Simulation summary

At the sX-LDA level, Ba4Pt2AuZn in P-6m2 shows a computed band gap of 0.0 eV.
According to r2SCANh, Ga2Te2S3 in C2/m, no. 12 has a computed band gap of 1.3 eV.
At the OFR2 level, Mn2CoFe3 in C2/m, no. 12 (remark: doubtful) shows a computed band gap of 0.0 eV.
At the HSE06+D3(BJ) level, COTe in R3m shows a computed band gap of 3.6 eV.
At the r²SCAN level, LuY7C3N in R3m, no. 160 (under an applied pressure of 3 GPa) shows a computed band gap of 0.0 eV.
According to SCAN+rVV10, SnMoS4 in Cm has a computed band gap of 0.0 eV.
According to GGA-PBEsol, YSe2 in C2/m (on the lattice of ScSe2) has a computed band gap of 0.0 eV.
At the HSE level, sodium yttrium oxide in P63/mmc, no. 194 (under an applied pressure of 10 GPa) shows a computed band gap of 5.8 eV.
According to r2SCAN+D3(BJ), GaAl2Se3 in C2/m, no. 12 (at the lattice parameters of Al2GaS3) has a computed band gap of 1.6 eV.
According to HSEsol, Ni3CoFe2Mn2 in Fmmm, no. 69 has a computed band gap of 0.0 eV.
At the PBEsol+DMFT level, PdO2F in C2221, no. 20 (biaxially strained by +3% in the (010) plane, cell otherwise fixed) shows a computed band gap of 0.0 eV.
According to HSE, GaCa2BaO4F in I4/mcm, no. 140 (biaxial ε∥ = -3%, (001) plane) has a computed band gap of 6.2 eV.
At the TASK level, mercury(II) selenide in P3221, no. 154 (uniaxial strain ∥ [1-100]: +2.4%) shows a computed band gap of 2.1 eV. In experiments on unstrained HgSe (F-43m), the band gap is 0.0 eV (zero-gap material).
According to HSE03, B4N3Sb in Amm2, no. 38 (at the lattice parameters of B4N3As) has a computed band gap of 0.0 eV.
At the r2SCAN+rVV10 level, PbCdSe2 in Amm2 shows a computed band gap of 0.0 eV.
According to r2SCAN+rVV10, As4SO7 in P-1, no. 2 (under an applied pressure of 6 GPa) has a computed band gap of 2.6 eV.
According to HSE, Fe2CrCSn in P4/mmm, no. 123 (biaxial ε∥ = -1%, (001) plane) has a computed band gap of 0.0 eV.
At the PBE0 level, AgTaO3 in C2/m shows a computed band gap of 4.0 eV.
According to TASK, C22H14N2 in P21/c, no. 14 (under an applied pressure of 2 GPa) has a computed band gap of 2.5 eV.
At the HSE level, NbRhCoCu in F-43m shows a computed band gap of 0.0 eV.
At the HSE level, SnCdNa2Se4 in I-4, no. 82 shows a computed band gap of 2.3 eV.
According to BLYP, ordered Cs0.5K0.5ZnAs in P-3m1, no. 164 (remark: doubtful: the gap is so narrow that the bands may be crossed or inverted) has a computed band gap of 0.1 eV.
At the GGA-PBEsol level, D022-Ni3Ti shows a computed band gap of 0.0 eV.
According to MGGAC, AgKO2 in Pmmm, no. 47 has a computed band gap of 1.3 eV.